Calculated properties

Compound & Symmetry & System & Functional & Result \\
\hline
Ca1 Fe1 O5 Ta1 & C2/c & neutral iron-on-calcium antisite defect, 32-atom cell & HSE06 & computed gap between filled and empty levels 1.826 eV; net spin moment of the cell 4 μB; largest spin moment on one atom 4.119 μB \\
Li8 O6 Pt1 & R-3 & nitrogen at the oxygen position, 16.7% N & PBEsol & computed gap between filled and empty levels 0.000 eV \\
Hg1 S1 Te1 Zn1 & P-4m2 & aluminum at the mercury position, 12.5% Al & PBEsol & computed gap between filled and empty levels 0.000 eV; computed widest gap near the Fermi level 0.278 eV \\
chalcopyrite-type CuPN2 & - & platinum at the copper position, 1 in 8 & PBE0 & computed gap between filled and empty levels 2.294 eV; net spin moment of the cell 1 μB; largest spin moment on one atom 0.579 μB \\